Computed values

## C1 N3 V6 (R3, rhombohedral)
DFT-r2SCAN results
unscreened intraband plasma energy: 3.07 eV
minimum principal-axis bare plasma energy ħω_p,min: 2.98 eV
position of the lowest plasmon resonance: 14.95 eV
quasi-static Q_LSPR (−ε_1/ε_2) at 633 nm: 0.14
fraction of incident sunlight absorbed by an opaque specimen: 39 %
T_lum (film thickness 10 nm): 20 %

## Co1 Rh3 V2 (Cmmm, orthorhombic)
DFT-r2SCAN results
V 3d PDOS at E_F (states/eV/V atom): 0.75
Co 3d PDOS at E_F (states/eV/Co atom): 1.04
Rh 4d PDOS at E_F (states/eV/Rh atom): 0.35

## Br2 Ca3 O4 Si1 (P-1, triclinic)
DFT-r2SCAN results
∂E_g/∂p: 91.6 meV/GPa
theoretical bandgap volume deformation potential α_V: -4.78 eV
theoretical derivative of the smallest direct gap with respect to ln V: -4.78 eV
bulk modulus (K): 52.2 GPa

## K1 O8 Os1 P2 (R-3, rhombohedral)
DFT-r2SCAN results
convex hull distance ΔE_hull: 9 meV atom⁻¹
energy of cohesion: 5.21 eV/atom
theoretical density: 4.16 g/cc
formation energy with SOC: -2.004 eV/atom